{"formula": "ordered PtGe0.5Si0.5", "case": "film with its surfaces parallel to the (001) planes, ~11 Å thick, indexed on the ordered crystal's axes, outermost Si replaced by Pb", "xc": "vdW-DF-C09", "electron work function [eV]": 3.81}